DFT results

At the DFT-PBEsol level, the N$_\text{C}^{×}$ defect in TaWCN (Pmm2) (32-atom supercell, elemental reference states) shows a formation enthalpy of -1.07 eV.
At the DFT-r2SCAN level, the Ni$_\text{Si}^{×}$ defect (next to 2 Co and 2 Ni) in Co$_{3}$NiSi$_{8}$ (Cmmm) (24-atom supercell, elemental reference states) shows a formation enthalpy of 1.26 eV.
According to PBE+D3(BJ), the S$_\text{W}^{×}$ defect in WTiS$_{2}$Te$_{2}$ (P$\bar{6}$m2) (24-atom supercell, elemental reference states) has a formation enthalpy of 1.51 eV.
At the DFT-PBEsol level, the V$_\text{Hf}^{×}$ defect in Hf$_{2}$S (P6$_{3}$/mmc) (24-atom simulation cell, Hf-rich chemical potentials) shows a formation enthalpy of 3.14 eV.
According to MACE-MPA-0 (machine-learned potential), the Ge$_\text{Si}^{×}$ defect (site 2 of 3) in Ge$_{5}$Si$_{3}$ (P3m1) (32-atom simulation cell, Si-rich chemical potentials) has a formation enthalpy of -0.11 eV.
According to PET-MAD-S 1.6 (machine-learned potential), a neutral N interstitial in Ta6C2N (P312) (27-atom cell, from the pure elements) has a formation enthalpy of -1.22 eV.
At the DFT (LDA) level, a neutral Se vacancy in Al2SeS (P-6m2) (32-atom cell, from the pure elements) (remark: doubtful: it includes the strain energy of another functional's geometry) shows a formation enthalpy of 3.07 eV.
According to SevenNet-0 (machine-learned potential), the Bi$_\text{Te}^{×}$ defect (site 1 of 6) in ScBi$_{2}$SbTe$_{6}$ (Cm) (30-atom supercell, elemental reference states) (remark: doubtful: it includes the strain energy of another functional's geometry) has a formation enthalpy of 0.74 eV.